DFT results

| Crystal | System | Method | Remark | Result |
|---|---|---|---|---|
| COOH adsorbed on CH₂CHCH₂-precovered Ir(211) with 1.8 CH₂CHCH₂ per nm² | surface cell area 1.09 nm² | rev-vdW-DF2 | - | Bader charge on the adsorbate (net) -0.41 e; change in work function due to adsorption -0.05 eV; highest unscaled harmonic adsorbate frequency ω_max 3511 1/cm |
| α-cristobalite SiO₂(101) surface with 4.9 single silanol groups/nm² | reaction Ga-O-H* + Zr(NMe2)4 → Ga-O-Zr(NMe2)3* + HNMe2 (next cycle's ligand exchange; following O-H* + GaMe3 → O-GaMe2* + CH4 and then O-GaMe2* + H2O → O-GaMe(OH)* + CH4 and then O-GaMe(OH)* + H2O → O-Ga(OH)2* + CH4; the grafted Ga is bonded to one O and one OH of the surface), 1.63 nm² supercell | r2SCAN+rVV10 | other bonds change too; the starting surface has a lower form | saddle-point distance R(H···N) of the bond formed in the reaction 1.52 angstrom; saddle-point distance R(Zr···O) of the bond formed in the reaction 2.16 angstrom; TS bond length of the scissile O-H bond 1.09 angstrom; TS bond length of the scissile Zr-N bond 2.20 angstrom; saddle-point imaginary-mode frequency (lower bound) 580 1/cm |